First-principles data

formula & space group & theory & calculated E$_{gap}$ [eV] \\
\hline
CsMgPdF$_{5}$ & Imma & HSE06 hybrid DFT & 3.12 \\
C$_{19}$H$_{10}$ClNO$_{4}$ & Cc & HSE06 hybrid DFT & 1.98 \\